Computed values

Crystal & Case & Theory & Remark & Result \\
\hline
neutral Sr atom interacting with a neutral Tc atom in vacuum & lowest-energy state found, zero impact parameter, as a function of c.m. collision energy & scalar-relativistic r2SCAN & not checked against measurements; r2SCAN's free Tc atom has a configuration that isn't the lowest in CCSD(T) & distance of closest approach at 1 eV 1.957 Å; distance of closest approach at 3 eV 1.818 Å; distance of closest approach at 10 eV 1.614 Å; distance of closest approach at 30 eV 1.399 Å; distance of closest approach at 100 eV 1.140 Å; distance of closest approach at 300 eV 0.906 Å \\
an isolated pair of neutral N and Ru atoms & lowest electronic state found, head-on collision, by centre-of-mass energy & scalar-relativistic Hartree-Fock & not checked against measurements & distance of closest approach at 3000 eV 0.2757 Å \\
an isolated pair of neutral Na and Rh atoms & lowest electronic state found, head-on collision, by centre-of-mass energy & scalar-relativistic LDA & not checked against measurements & distance of closest approach at 1000 eV 0.4938 Å; distance of closest approach at 3000 eV 0.326 Å \\
neutral Xe atom interacting with a neutral W atom in vacuum & lowest-energy state found, zero impact parameter, as a function of c.m. collision energy & scalar-relativistic ωB97M-V & not checked against measurements & distance of closest approach at 300 eV 1.017 Å; distance of closest approach at 1000 eV 0.756 Å; distance of closest approach at 3000 eV 0.556 Å \\
neutral Y atom interacting with a neutral I atom in vacuum & lowest-energy state found, zero impact parameter, as a function of c.m. collision energy & scalar-relativistic ωB97M-V & not checked against measurements & distance of closest approach at 1000 eV 0.704 Å; distance of closest approach at 3000 eV 0.4982 Å \\
neutral O atom interacting with a neutral La atom in vacuum & lowest-energy state found, zero impact parameter, as a function of c.m. collision energy & scalar-relativistic PBE0 & not checked against measurements; the basis may hold a barely bound electron too tightly & distance of closest approach at 3000 eV 0.3123 Å \\
neutral Kr atom interacting with a neutral W atom in vacuum & lowest-energy state found, zero impact parameter, as a function of c.m. collision energy & scalar-relativistic r2SCAN & not checked against measurements & distance of closest approach at 300 eV 0.932 Å; distance of closest approach at 1000 eV 0.686 Å; distance of closest approach at 3000 eV 0.507 Å \\
neutral Zn atom interacting with a neutral Ta atom in vacuum & lowest-energy state found, zero impact parameter, as a function of c.m. collision energy & scalar-relativistic Hartree-Fock & not checked against measurements; lacks spin-orbit coupling, which matters here & distance of closest approach at 1 eV 2.290 Å; distance of closest approach at 3 eV 2.025 Å; distance of closest approach at 10 eV 1.701 Å; distance of closest approach at 30 eV 1.394 Å; distance of closest approach at 100 eV 1.103 Å \\
neutral V atom interacting with a neutral Hf atom in vacuum & lowest-energy state found, zero impact parameter, as a function of c.m. collision energy & scalar-relativistic MP2 & not checked against measurements & distance of closest approach at 300 eV 0.828 Å; distance of closest approach at 1000 eV 0.618 Å; distance of closest approach at 3000 eV 0.4449 Å \\
neutral Li atom interacting with a neutral Si atom in vacuum & lowest-energy state found, zero impact parameter, as a function of c.m. collision energy & scalar-relativistic MP2 & not checked against measurements & distance of closest approach at 1000 eV 0.2049 Å; distance of closest approach at 3000 eV 0.1073 Å \\
an isolated pair of neutral Cu and La atoms & lowest electronic state found, head-on collision, by centre-of-mass energy & scalar-relativistic LDA & not checked against measurements & distance of closest approach at 1 eV 1.793 Å; distance of closest approach at 3 eV 1.706 Å; distance of closest approach at 10 eV 1.538 Å; distance of closest approach at 30 eV 1.332 Å; distance of closest approach at 100 eV 1.081 Å; distance of closest approach at 300 eV 0.865 Å \\
neutral N atom interacting with a neutral V atom in vacuum & lowest-energy state found, zero impact parameter, as a function of c.m. collision energy & scalar-relativistic ωB97M-V & not checked against measurements & distance of closest approach at 1 eV 1.187 Å; distance of closest approach at 3 eV 1.145 Å; distance of closest approach at 10 eV 1.046 Å; distance of closest approach at 30 eV 0.902 Å; distance of closest approach at 100 eV 0.716 Å; distance of closest approach at 300 eV 0.541 Å \\
neutral Rb atom interacting with a neutral Mo atom in vacuum & lowest-energy state found, zero impact parameter, as a function of c.m. collision energy & scalar-relativistic ωB97M-V & not checked against measurements & distance of closest approach at 1000 eV 0.646 Å; distance of closest approach at 3000 eV 0.4633 Å \\
neutral Cd atom interacting with a neutral Pt atom in vacuum & lowest-energy state found, zero impact parameter, as a function of c.m. collision energy & scalar-relativistic CCSD(T) & not checked against measurements; lacks spin-orbit coupling, which matters here & distance of closest approach at 3 eV 1.927 Å; distance of closest approach at 10 eV 1.743 Å; distance of closest approach at 30 eV 1.523 Å; distance of closest approach at 100 eV 1.249 Å \\
neutral In atom interacting with a neutral Ir atom in vacuum & lowest-energy state found, zero impact parameter, as a function of c.m. collision energy & scalar-relativistic Hartree-Fock & not checked against measurements & distance of closest approach at 300 eV 0.998 Å; distance of closest approach at 1000 eV 0.749 Å; distance of closest approach at 3000 eV 0.552 Å \\
neutral K atom interacting with a neutral Lu atom in vacuum & lowest-energy state found, zero impact parameter, as a function of c.m. collision energy & scalar-relativistic Hartree-Fock & not checked against measurements & distance of closest approach at 1000 eV 0.596 Å; distance of closest approach at 3000 eV 0.4247 Å \\